Simulation summary

TiCo4Cu in F-43m was studied in DFT-r2SCAN (remark: doubtful), where its DOS near E_F (about ±0.4 eV) equals 0.904 states/eV per atom, its spin polarisation in the vicinity of the Fermi level equals -52.66 % and its largest on-site spin moment equals 1.758 Bohr magnetons.
KCr4O8 in I4/m was studied in DFT (LDA), where its DOS near E_F (about ±0.4 eV) equals 0.354 states/eV per atom, its spin polarisation in the vicinity of the Fermi level equals 99.69 % and its largest on-site spin moment equals 2.388 Bohr magnetons.
Within WC, Sc6Ge2N in Fm-3m is found to have a DOS near E_F (about ±0.4 eV) of 1.031 states/eV per atom.
Within MVS, Ca2Ni3AgSb4 in P-4m2 is found to have a DOS near E_F (about ±0.4 eV) of 0.485 states/eV per atom.
Within DFT (LDA), a neutral Ag-on-Mo antisite (site 3 of 3) in Mo5Ag in C2/m (36-atom cell) is found to have a DOS near E_F (about ±0.4 eV) of 0.679 states/eV per atom.
Within DFT (LDA), a Ni_Pt center (next to 6 Te) in Pt2Te3 in R-3m (1 in 16) is found to have a DOS near E_F (about ±0.4 eV) of 0.391 states/eV per atom.
Within HSE12s, a neutral Va_Ge center (4-fold site) in IrGe2 in C2/m (36-atom cell) is found to have a DOS near E_F (about ±0.4 eV) of 0.319 states/eV per atom.
Within DFT-HSE06, Au substituting for Pd (4-fold site) in Ca2MgPd3As4 in P-4m2 (1 in 12) is found to have a DOS near E_F (about ±0.4 eV) of 0.295 states/eV per atom.
Ta4W2Mo3 in P-3m1 was studied in DFT-PBEsol, where its DOS near E_F (about ±0.4 eV) equals 0.590 states/eV per atom.
Within DFT-PBEsol, a neutral Va_Br center in RbMnVBr6 in P312 (27-atom cell) is found to have a DOS near E_F (about ±0.4 eV) of 0.454 states/eV per atom, a spin polarisation in the vicinity of the Fermi level of 100 %, a total spin magnetic moment of the cell of 22 Bohr magnetons and a largest on-site spin moment of 4.429 Bohr magnetons.
Rb2CaAgF6 in P4/mmm was studied in DFT-r2SCAN, where its DOS near E_F (about ±0.4 eV) equals 0.220 states/eV per atom.
Mg substituting for Zn in ZrCo2Zn in P4/mmm (1 in 8) was studied in BEEF-vdW, where its DOS near E_F (about ±0.4 eV) equals 0.359 states/eV per atom.
Within BEEF-vdW, Ca2PdPtIn in C2 is found to have a DOS near E_F (about ±0.4 eV) of 0.423 states/eV per atom and an alloy formation enthalpy from the C2/c parent compounds Ca2Pt2In and Ca2Pd2In of -1.825 meV per atom.
A neutral Va_Al center (site 1 of 2) in Nb12MoAl3 in Pmmm (32-atom cell) was studied in DFT-HSE06, where its DOS near E_F (about ±0.4 eV) equals 0.815 states/eV per atom.
Within DFT-PBEsol, a neutral Co vacancy in L10 CoNi in P4/mmm (32-atom cell) is found to have a DOS near E_F (about ±0.4 eV) of 1.174 states/eV per atom, a spin polarisation in the vicinity of the Fermi level of -67.92 %, a total spin magnetic moment of the cell of 35.78 Bohr magnetons and a largest on-site spin moment of 1.729 Bohr magnetons.
Ce substituting for Nb in 2H-NbS2 in P63/mmc (5.56% Ce) was studied in HSE06+D3(BJ) (remark: doubtful: the cells may differ in a second way, such as a distortion that only some of them made, so their differences needn't come from the stated change), where its DOS near E_F (about ±0.4 eV) equals 0.446 states/eV per atom.
Within DFT-HSE06, Sr9LaPd4In2 in C2/m (far pair) is found to have a DOS near E_F (about ±0.4 eV) of 0.483 states/eV per atom.
UFe6Ge6 in P6/mmm was studied in DFT-PBEsol, where its DOS near E_F (about ±0.4 eV) equals 1.281 states/eV per atom and its largest on-site spin moment equals 1.403 Bohr magnetons.
Within HSE12s, L10 VRh is found to have a DOS near E_F (about ±0.4 eV) of 0.818 states/eV per atom.
A neutral Va_Pt center in Nb2PtNi in P4/mmm (32-atom cell) was studied in DFT-r2SCAN, where its DOS near E_F (about ±0.4 eV) equals 0.775 states/eV per atom.
Within v2-sregTM, a neutral Va_Hf center (site 2 of 3) in Hf5Ga6 in Cmmm (44-atom cell) is found to have a DOS near E_F (about ±0.4 eV) of 0.499 states/eV per atom.
TiWNiCu in P4mm was studied in DFT (LDA), where its DOS near E_F (about ±0.4 eV) equals 0.955 states/eV per atom and its largest on-site spin moment equals 0.000 Bohr magnetons.
Within DFT-PBEsol, Rh substituting for Al in Pt3Al in P4/mbm (1 in 8) is found to have a DOS near E_F (about ±0.4 eV) of 0.795 states/eV per atom.
A neutral Mg_Sn center in MgLaSn in P4/nmm (24-atom cell) was studied in optB88-vdW, where its DOS near E_F (about ±0.4 eV) equals 0.786 states/eV per atom.
A neutral Va_As center (site 3 of 3) in Y6PAs5 in C2/m (36-atom cell) was studied in HSE12s, where its DOS near E_F (about ±0.4 eV) equals 0.150 states/eV per atom.
A Si_C center in Ti2GaC in R3m (1 in 7) was studied in DFT-PBEsol, where its DOS near E_F (about ±0.4 eV) equals 0.452 states/eV per atom.
LaPdP in P63/mmc was studied in HSE12s (remark: doubtful), where its DOS near E_F (about ±0.4 eV) equals 0.245 states/eV per atom.
Within DFT-HSE06, Re substituting for Si in 1T-SiTe2 in P-3m1 (1 in 9) is found to have a DOS near E_F (about ±0.4 eV) of 0.349 states/eV per atom.
A neutral Va_Ge center in Co3Ga2Ge in Cmmm (24-atom cell) was studied in HISS, where its DOS near E_F (about ±0.4 eV) equals 0.198 states/eV per atom, its spin polarisation in the vicinity of the Fermi level equals 3.73 % and its largest on-site spin moment equals 1.520 Bohr magnetons.
Within r2SCAN+D3(BJ)-ATM, Ti3Ag3S8 in R-3m is found to have a DOS near E_F (about ±0.4 eV) of 0.314 states/eV per atom.
Al substituting for Si (next to 1 C) in Ge3SiC in Cm (16.7% Al) was studied in r2SCAN+D3(BJ)-ATM, where its DOS near E_F (about ±0.4 eV) equals 0.074 states/eV per atom.
Within DFT-r2SCAN, CrRu2Zn in P4/mmm is found to have a DOS near E_F (about ±0.4 eV) of 0.784 states/eV per atom, an isotropic shear modulus μ (Hill approximation) of 82.28 GPa, a Young's modulus (Voigt–Reuss–Hill average) of 221.7 GPa, an elastic stiffness coefficient c11 of 301.2 GPa, an elastic stiffness coefficient c12 of 230.8 GPa and an elastic stiffness coefficient c13 of 205.6 GPa.